{"formula": "polar orthorhombic HfO₂ (space group 29) with cation-site Ba at 3.12% and compensating O vacancies on 1.56% of the O sublattice", "case": "(001) epitaxial film, +1% biaxial strain, alloy modeled by one Hf₃₁BaO₆₃ SQS", "xc": "r2SCAN+rVV10", "Bader charge of Ba (average) [e]": 1.53, "Bader charge of Hf (average) [e]": 2.73, "Bader charge of O (average) [e]": -1.37}
{"formula": "non-polar orthorhombic (Pbcn) HfO2 with Ba on 9.38% of the cation sites and compensating vacancies on 4.69% of the O sites", "case": "stress-free, one quasi-random Hf29Ba3O61 cell", "xc": "r2SCAN+rVV10", "Bader charge of Ba (average) [e]": 1.55, "Bader charge of Hf (average) [e]": 2.71, "Bader charge of O (average) [e]": -1.37}
{"formula": "vacancy-compensated Ba-doped ZrO₂ (monoclinic, P21/c) with 3.12% Ba on cation sites and 1.56% vacancies on O sites", "case": "in-plane lattice fixed to the polar phase's (111) plane at +3% biaxial strain, most stable orientation of this phase, one Zr₃₁BaO₆₃ special quasirandom structure", "xc": "r2SCAN+rVV10", "Bader charge of Ba (average) [e]": 1.53, "Bader charge of Zr (average) [e]": 2.67, "Bader charge of O (average) [e]": -1.34}
{"formula": "vacancy-compensated Ba-doped Hf₀.₅Zr₀.₅O₂ (monoclinic, P21/c) with 3.12% Ba on cation sites and 1.56% vacancies on O sites", "case": "in-plane lattice fixed to the polar phase's (001) plane at +2% biaxial strain, most stable orientation of this phase, one Zr₁₆Hf₁₅BaO₆₃ special quasirandom structure", "xc": "r2SCAN+rVV10", "Bader charge of Ba (average) [e]": 1.54, "Bader charge of Hf (average) [e]": 2.72, "Bader charge of Zr (average) [e]": 2.68, "Bader charge of O (average) [e]": -1.35}
{"formula": "tetragonal (P42/nmc) ZrO2 with Ba on 3.12% of the cation sites and compensating vacancies on 1.56% of the O sites", "case": "stress-free, one quasi-random Zr31BaO63 cell", "xc": "r2SCAN+rVV10", "Bader charge of Ba (average) [e]": 1.53, "Bader charge of Zr (average) [e]": 2.69, "Bader charge of O (average) [e]": -1.35}
{"formula": "polar orthorhombic (Pca21) Hf0.5Zr0.5O2 with Ba on 3.12% of the cation sites and compensating vacancies on 1.56% of the O sites", "case": "stress-free, one quasi-random Zr16Hf15BaO63 cell", "xc": "r2SCAN+rVV10", "Bader charge of Ba (average) [e]": 1.53, "Bader charge of Hf (average) [e]": 2.73, "Bader charge of Zr (average) [e]": 2.68, "Bader charge of O (average) [e]": -1.35}
{"formula": "monoclinic (P21/c) Hf0.5Zr0.5O2 with Ba on 9.38% of the cation sites and compensating vacancies on 4.69% of the O sites", "case": "stress-free, one quasi-random Zr15Hf14Ba3O61 cell", "xc": "r2SCAN+rVV10", "Bader charge of Ba (average) [e]": 1.55, "Bader charge of Hf (average) [e]": 2.70, "Bader charge of Zr (average) [e]": 2.67, "Bader charge of O (average) [e]": -1.35}
{"formula": "polar orthorhombic HfO₂ (space group 29) with cation-site Ba at 6.25% and compensating O vacancies on 3.12% of the O sublattice", "case": "(001) epitaxial film, +2% biaxial strain, alloy modeled by one Hf₃₀Ba₂O₆₂ SQS", "xc": "r2SCAN+rVV10", "Bader charge of Ba (average) [e]": 1.54, "Bader charge of Hf (average) [e]": 2.72, "Bader charge of O (average) [e]": -1.37}